Computed values

hydroxylated monoclinic-phase HfO2(-111) at 2.3 terminal plus 2.3 bridging OH per nm², reaction O-H* + O-ZrCl3* → (O)2ZrCl2* + HCl (later ligand exchange; following O-H* + ZrCl4 → O-ZrCl3* + HCl; the grafted Zr is bonded to two O and one OH of the surface), in-plane supercell area of 1.31 nm² / RPBE//r2SCAN+rVV10 (remark: r2SCAN+rVV10 missed its lab check on barriers; a lower path may exist) / E_a: 1.41 eV / transition-state energy relative to the adsorbed products: 0.17 eV / overall energy barrier including desorption (largest rise from any state to a subsequent one): 1.41 eV
bare α-quartz SiO2(0001), closed by siloxane bridges, reaction WF6 → WF5* + F* (dissociative adsorption), 1.44 nm² cell / r2SCAN+rVV10 (remark: this method missed its lab check on barriers; may be largely strain) / E_a (from the adsorbed state): 2.54 eV / transition-state energy relative to the separated reactants: 2.26 eV / overall energy barrier (largest rise from any state to a subsequent one): 2.54 eV
H-covered Ge(001)-2×1, reaction SnCl2(g) + H* → SnHCl2* (insertion in a surface bond) at a surface Ge atom, 2.56 nm² cell / HSE06-D3(BJ)//r2SCAN+rVV10 with a ωB97M-V cluster correction (remark: not checked against measurements; a lower path may exist) / activation barrier from the adsorbed state: 1.60 eV / transition-state energy relative to the separated reactants: 0.79 eV / reverse activation barrier E_a(rev): 1.53 eV / overall energy barrier (largest rise from any state to a later one): 1.60 eV
clean InP(110), reaction Mg(C5H5)2(g) → MgC5H5* + C5H5* (dissociative adsorption; MgC5H5 goes to the In atom and C5H5 to the P atom) at two top atoms that face each other across a trough (bare In and bare P), 1.47 nm² cell / HSE06-D3(BJ)//r2SCAN+rVV10 (remark: r2SCAN+rVV10 missed its lab check on barriers; a lower path may exist) / activation energy referenced to an intermediate: 1.34 eV / transition-state energy relative to the separated reactants: -0.12 eV / reverse reaction barrier measured from an intermediate: 0.44 eV / overall energy barrier (largest rise from any state to a later one): 1.34 eV
GaF3(01-12) at its fivefold site, ligand transfer F* + AlCl3 → Cl* + AlFCl2, which hands Cl to a top Ga atom (originally bonded to 5 F), 2.01 nm² cell / HSE06-D3(BJ)//r2SCAN+rVV10 (remark: r2SCAN+rVV10 missed its lab check on barriers; no saddle was found; the ligand ends on another atom) / intrinsic activation energy (relative to the adsorbed reactant): 1.86 eV
otherwise clean GaAs(001) c(4x4)α, reaction C2H5* + H* → C2H6(g) (recombinative desorption) at the two atoms of one dimer (Ga-C2H5 and As-H), for the centre dimer of a block in a cell of 1.28 nm² / HSE06-D3(BJ)//r2SCAN+rVV10 (remark: r2SCAN+rVV10 missed its lab check on barriers; the surface rearranged as it relaxed) / activation energy E_a: 1.51 eV / barrier for the back reaction of the adsorbed products: 1.96 eV
HfOF2 in the amorphous phase, ligand transfer F* + SiHCl(CH3)2 → Cl* + SiHF(CH3)2, which hands Cl to a top Hf atom (originally bonded to 6 F), surface area of 1.39 nm² per cell / r2SCAN+rVV10 (remark: this method missed its lab check on barriers; a higher saddle may lie on the way; one site of one small amorphous model; the barrier may be largely the molecule's release from another site) / intrinsic activation energy (relative to the adsorbed reactant): 1.03 eV / transition-state energy relative to the separated reactants: 0.04 eV / E_TS − E_products(ads): 0.85 eV
Si0.5Ge0.5(100)-(2×1), with one F on each dimer atom, etch step F2(g) → F (on a further Ge and a further Si) + F (on the site's neighbour Si), with the surface's Ge-Si parted (the first reaction of F2 near the Ge-Si back bond of (*Ge)(*Si)(*SiF)GeF), at a site with one Ge that starts bonded to F at 1.75, Si at 2.40, Si at 2.47 and Ge at 2.44 Å, 1.22 nm² cell / rev-vdW-DF2//r2SCAN+rVV10 (remark: r2SCAN+rVV10 missed its lab check on barriers; another bond may react more easily; one random arrangement of the alloy; the saddle may be that of another motion) / energy barrier from the adsorbed reactants to the transition state: 0.05 eV / transition-state energy relative to the separated reactants: -0.11 eV / backward barrier: 6.28 eV / overall energy barrier (largest rise from any state to a later one): 0.05 eV
diamond(001) (2×1), H-covered apart from the site, reaction H(g) + NH2* → NH* + H2(g) (abstraction by a radical) at a surface C atom, adjacent C-H group, surface supercell of 1.01 nm² / r2SCAN+rVV10 (remark: this method missed its lab check on barriers) / activation barrier from the adsorbed state: 0.17 eV / transition-state energy relative to the separated reactants: 0.07 eV / barrier for the back reaction of the adsorbed products: 0.51 eV / overall energy barrier including desorption (largest rise from any state to a later one): 0.17 eV
glassy GeSe, reaction Ge-Se + H2O → Ge-OH + H-Se of one molecule with one Ge-Se bond, single representative bond, d(Ge–Se) = 2.37 Å, ∠Ge–Se–Ge = 107°, attacked Ge bonded to 2 Se + 2 Ge, leaving Se to 2 Ge / r2SCAN on r2SCAN+rVV10 geometries (remark: barely checked against measurements; a learned potential made the glass; other bonds change too; probably about 0.2 eV too low, to judge by coupled cluster on molecules; the highest of 2 saddles; includes the molecule's move from another atom, where it may react more easily) / reaction barrier measured from the molecule's most stable state beside the bond: 0.99 eV
H/Si(100)-(2×1) with one H at each end of every dimer, reaction Si-H* + LaCp3 → Si-La(C5H5)2* + CpH (ligand exchange on a hydrogen-ended surface), in-plane supercell area of 1.18 nm² / HSE06-D3(BJ)//r2SCAN+rVV10 (remark: not checked against measurements) / E_a (from the adsorbed state): 1.10 eV / transition-state energy relative to the separated reactants: 0.16 eV / transition-state energy relative to the adsorbed products: 0.08 eV / overall energy barrier including desorption (largest rise from any state to a subsequent one): 1.69 eV
hydroxylated α-Al2O3(0001), with 15.3 bridging OH per nm², reaction O-H* + In(acac)3 → O-In(acac)2* + Hacac (first ligand exchange), in-plane supercell area of 1.37 nm² / HSE06-D3(BJ)//r2SCAN+rVV10 (remark: r2SCAN+rVV10 missed its lab check on barriers; a higher saddle may lie on the way; crowded by its periodic images) / E_a (from the adsorbed state): 1.32 eV / transition-state energy relative to the separated reactants: -0.69 eV / transition-state energy relative to the adsorbed products: 0.33 eV